compound	system	functional	remark	result
(101)-oriented α-cristobalite SiO$_{2}$ with surface concentrations of 2.4 × 10¹⁴ OSi(CH3)3/cm² and 2.4 × 10¹⁴ OH/cm²	N atom (in a molecule with no bond to the surface; bonded to 2 C and Mo; one of 2 alike) of intact adsorbed Mo(NtBu)2(NMe2)2, adsorbate coverage of 0.61 per nm²	r2SCAN ΔSCF on r2SCAN+rVV10 geometries	its lab check passed, but had no case like this; one of several forms of this termination	binding energy E$_{b}$ of the nitrogen 1s level with respect to the vacuum level of the surface without adsorbates (calibrated to one measured line) 402.26 eV
hydroxylated wurtzite ZnO(0001), with 5.6 bridging OH per nm²	N atom (in C5H15N2Sn; bonded to 2 C and Sn) of the adsorbed product of the step O-H* + SnMe(NMe2)3 → O-SnMe(NMe2)2* + HNMe2, coverage 0.92 per nm²	HSE06 ΔSCF on r2SCAN+rVV10 geometries	its lab check passed, but had no case like this; the slab has an unscreened polarization field; the slab's own field lowers the top's lines by roughly 0.2 eV against the substrate's; the product may have lower forms	binding energy E$_{b}$ of the nitrogen 1s level with respect to the vacuum level of the surface without adsorbates (calibrated to one measured line) 400.97 eV
bare W(110) slab	N atom (bonded to H and 2 C, and to W of the surface) of intact adsorbed HNMe2, adsorbate coverage of 0.88 per nm²	r2SCAN ΔSCF on r2SCAN+rVV10 geometries	its lab check passed, but had no case like this	N 1s core-level binding energy (CLBE, Fermi-level reference, aligned to one measured peak) 400.08 eV
hydroxylated (-111) face of monoclinic-phase HfO$_{2}$ bearing 2.3 terminal and 2.3 bridging OH groups per square nanometer	N atom (bonded to C and Mo; one of 2 alike) of intact adsorbed Mo(NtBu)2(NMe2)2, adsorbate coverage of 0.57 per nm²	HSE06 ΔSCF on r2SCAN+rVV10 geometries	its lab check passed, but had no case like this	binding energy E$_{b}$ of the nitrogen 1s level with respect to the vacuum level of the surface without adsorbates (calibrated to one measured line) 402.19 eV
bare AlN(10-10)	surface N atom (bonded to 2 Al, and to C of the adsorbate; 0.1 Å above the adsorbate-free surface's top heavy atom; one of 2 alike) beside reacted hexafluorobutadiene (split into 3 × F (on Al) and C4F3 (on Al and N)), coverage 1.08 per nm²	HSE06 ΔSCF on r2SCAN+rVV10 geometries	its lab check passed, but had no case like this; other products may be lower	binding energy E$_{b}$ of the nitrogen 1s level with respect to the vacuum level of the surface without adsorbates (calibrated to one measured line) 403.23 eV; nitrogen 1s core-electron binding energy shift (ΔCEBE) from the same level in the substrate 2.11 eV
Si(100)-(2×1), with one NH2 and one H on each dimer, and every NH2 on the same side of the row	surface N atom (bonded to 2 H and Si, and to Zr of the adsorbate; 0.1 Å below the adsorbate-free surface's top heavy atom) beside intact adsorbed Zr(NMe2)4, coverage 0.85 per nm²	r2SCAN ΔSCF on r2SCAN+rVV10 geometries	its lab check passed, but had no case like this	binding energy E$_{b}$ of the nitrogen 1s level with respect to the vacuum level of the surface without adsorbates (calibrated to one measured line) 402.75 eV
(0001) face of beta-Si$_{3}$N$_{4}$ bearing 6.0 NH$_{2}$ and 6.0 NH species per square nanometre	N atom (in a molecule with no bond to the surface; bonded to 2 C and Zr; accepting an H bond from N; one of 4 alike) of intact adsorbed Zr(NMe2)4, adsorbate coverage of 0.67 per nm²	r2SCAN ΔSCF on r2SCAN+rVV10 geometries	its lab check passed, but had no case like this	binding energy E$_{b}$ of the nitrogen 1s level with respect to the vacuum level of the surface without adsorbates (calibrated to one measured line) 402.15 eV; nitrogen 1s core-electron binding energy shift (ΔCEBE) from the same level in the substrate 1.73 eV; initial-state part of BE(N 1s) − BE(substrate N 1s) 1.47 eV; N 1s final-state shift vs. the substrate line 0.26 eV
bare, unpassivated (100) TiN	surface N atom (bonded to 5 Ti, and to Mo of the adsorbate; level with the adsorbate-free surface's top heavy atom) beside intact adsorbed MoOCl4, adsorbate coverage of 0.86 per nm²	r2SCAN ΔSCF on r2SCAN+rVV10 geometries	its lab check passed, but had no case like this; partly dissociated, with a bond stretched by over 18%; may be in another magnetic state; may include a change of magnetic state	N 1s core-level binding energy (CLBE, Fermi-level reference, aligned to one measured peak) 396.82 eV; nitrogen 1s core-electron binding energy shift (ΔCEBE) from the same level in the substrate -0.40 eV; N 1s final-state shift vs. the substrate line -0.65 eV
fluorinated anatase TiO$_{2}$ (101) with 5.2 terminal F per nm² plus 5.2 bridging F per nm²	N atom (bonded to 2 C, and to Ti of the surface) of intact adsorbed pyridine, adsorbate coverage of 0.86 per nm²	PBEsol ΔSCF on r2SCAN+rVV10 geometries	its lab check passed, but had no case like this	binding energy E$_{b}$ of the nitrogen 1s level with respect to the vacuum level of the surface without adsorbates (calibrated to one measured line) 406.04 eV
Ru(0001) with one fcc-bound H atom per top-layer Ru atom	N atom (bonded to 2 H and C, and to Ru of the surface) of intact adsorbed MeNH2, adsorbate coverage of 0.99 per nm²	PBEsol ΔSCF on r2SCAN+rVV10 geometries	its lab check passed, but had no case like this	N 1s core-level binding energy (CLBE, Fermi-level reference, aligned to one measured peak) 399.66 eV
bare Pd(111) slab	N atom (bonded to 2 C and Hf; one of 2 alike) of intact adsorbed Hf(NMe2)4, adsorbate coverage of 0.95 per nm²	r2SCAN ΔSCF on r2SCAN+rVV10 geometries	its lab check passed, but had no case like this	N 1s core-level binding energy (CLBE, Fermi-level reference, aligned to one measured peak) 397.50 eV
bare Mo(110) slab	N atom (in C10H24N3W; bonded to 2 C and W) of reacted W(NtBu)2(NMe2)2 (split into C10H24N3W (on Mo) and C2H6N (on Mo)), adsorbate coverage of 0.65 per nm²	PBEsol ΔSCF on r2SCAN+rVV10 geometries	its lab check passed, but had no case like this; other products may be lower	N 1s core-level binding energy (CLBE, Fermi-level reference, aligned to one measured peak) 398.63 eV